Within MACE-MPA-0 (machine-learned potential), orthorhombic V₃AlN (space group Cmcm) is found to have a bulk modulus of 206 GPa.
tetragonal BeCd₄S₅ (space group I4̄) was studied in DFT (PBEsol), where its bulk modulus equals 67 GPa.
orthorhombic Zr₂IrCo (space group Cmcm) was studied in DFT (PBEsol), where its bulk modulus equals 179 GPa.
Within DFT (PBEsol), VCr5 (space group Cmmm) is found to have a bulk modulus of 268 GPa.
Within PET-MAD-S 1.6 (machine-learned potential), cubic HgPo (space group Fm3̄m) is found to have a bulk modulus of 44 GPa.
Ag4AlGa (space group P321) was studied in PET-OMat-S (machine-learned potential), where its bulk modulus equals 86 GPa.
Within PET-OMAD-S (machine-learned potential), Ti4Nb2CN5 (space group C2/m) is found to have a bulk modulus of 260 GPa.
tetragonal TlAlSe₂ (space group I4/mcm) was studied in PBEsol+D3, where its bulk modulus equals 37 GPa.
Within DFT (PBEsol), inverse Heusler Fe₂CoGe is found to have a bulk modulus of 226 GPa.
tetragonal Mg₂Rh₂Al (space group P4/mbm) was studied in DFT (PBEsol), where its bulk modulus equals 114 GPa.
monoclinic Sr₃In₄Ge₂ (space group C2/m) was studied in DFT (PBEsol), where its bulk modulus equals 41 GPa.
Within PET-OMat-S (machine-learned potential), tetragonal Cs₂Na₂SeTe (space group P4mm) is found to have a bulk modulus of 15 GPa.
monoclinic BaPtO₃ (space group C2/m) was studied in MACE-MPA-0+D3(BJ) (machine-learned potential), where its bulk modulus equals 80 GPa.
tetragonal SrCa₂Au (space group P4mm) was studied in PET-MAD-S 1.6 (machine-learned potential), where its bulk modulus equals 26 GPa.
Pt2Co5Cu (space group Cmmm) was studied in EAM (force field), where its bulk modulus equals 189 GPa.
Within DFT (PBEsol), monoclinic AgInS₂ (space group C2/m) is found to have a bulk modulus of 62 GPa. Measurements on AgInS2 (chalcopyrite, I-42d) find a bulk modulus of 54.1 GPa.
ScZrNi2 (space group Fm-3m) was studied in GAM, where its bulk modulus equals 111 GPa.
Within EAM (force field), Fe2PtNi5 (space group Pbam) is found to have a bulk modulus of 177 GPa.
orthorhombic Ga₂BAs₂Sb (space group Imm2) was studied in SevenNet-0+D3(BJ) (machine-learned potential), where its bulk modulus equals 77 GPa.
cubic La₄Se₃S (space group Pm3̄m) was studied in DFT (PBEsol), where its bulk modulus equals 80 GPa.
Within MACE-MPA-0+D3(BJ) (machine-learned potential), Lu2S3O (space group Cm) is found to have a bulk modulus of 70 GPa.
Within MACE-MPA-0 (machine-learned potential), monoclinic PtPdTe₄ (space group C2/m) is found to have a bulk modulus of 51 GPa.
Ca3PtAl3Sn2 (space group P-62m) was studied in PET-MAD-S 1.6 (machine-learned potential), where its bulk modulus equals 62 GPa.
AgAlSiTe4 (space group I-4) was studied in hybrid DFT (HSE06), where its bulk modulus equals 28 GPa.
B19 TiAu martensite was studied in DFT (r2SCAN), where its bulk modulus equals 145 GPa.
CuAu5Sn4 (space group I4) was studied in PET-MAD-S 1.6 (machine-learned potential), where its bulk modulus equals 82 GPa.
Within DFT (PBEsol), tetragonal SrRu₂SiP (space group I4mm) is found to have a bulk modulus of 95 GPa.
Co6Pt2Ni (space group C2/m) was studied in EAM (force field), where its bulk modulus equals 188 GPa.
hexagonal Sc₃ZnAl₃Ge₂ (space group P6̄2m) was studied in MACE-MPA-0 (machine-learned potential), where its bulk modulus equals 90 GPa.
Within MACE-MPA-0 (machine-learned potential), BiNbO4 (space group C2/c) is found to have a bulk modulus of 129 GPa.
monoclinic BaLa₈Ir₄ (space group C2/m) was studied in MACE-MPA-0 (machine-learned potential), where its bulk modulus equals 35 GPa.
Within DFT (PBEsol), orthorhombic Sc₄Li₂Al₃Ga (space group Amm2) is found to have a bulk modulus of 62 GPa.